At the DFT-LDA level, a 2D sheet of PtSnS4 [No. 10] (1-layer-thick film) (remark: doubtful: it includes the strain energy of another functional's geometry) shows an enthalpy of formation of -0.50 eV/atom.
According to GGA-PBE, LiInSe2 [Pna21] has an enthalpy of formation of -0.88 eV/atom.
According to DFT-LDA, ordered Hf0.5Zr0.5H2 [No. 12] (remark: doubtful: it includes the strain energy of another functional's geometry) has an enthalpy of formation of -0.73 eV/atom.
According to MACE-MPA-0 (machine-learned potential), TiVS4 [P2/m] (remark: doubtful: it includes the strain energy of another functional's geometry) has an enthalpy of formation of -1.01 eV/atom.
According to DFT-LDA, Sb2SeTe2 [No. 160] (remark: doubtful: it includes the strain energy of another functional's geometry) has an enthalpy of formation of -0.15 eV/atom.
At the GGA-PBEsol level, Al2InN3 [No. 8] shows an enthalpy of formation of -0.94 eV/atom.
At the GGA-PBE level, Nb2LiNaO6 [No. 146] (remark: doubtful: it includes the strain energy of another functional's geometry) shows an enthalpy of formation of -2.51 eV/atom.
According to r²SCAN, Sc3Y2N5 [No. 139] (remark: doubtful: it includes the strain energy of another functional's geometry) has an enthalpy of formation of -2.07 eV/atom.
At the GGA-PBE level, ordered Sn0.5Si0.5O2 [No. 109] shows an enthalpy of formation of -2.02 eV/atom.
According to PET-OMAD-S (machine-learned potential), Pd5Pt3Ge4Si4 [Cm] has an enthalpy of formation of -0.60 eV/atom.
According to PBE+D3(BJ), AlGaB2N4 [No. 8] (remark: doubtful: it includes the strain energy of another functional's geometry) has an enthalpy of formation of -0.85 eV/atom.
According to PET-OMAD-S (machine-learned potential), Sc2Ta2GaAs [F222] has an enthalpy of formation of -0.57 eV/atom.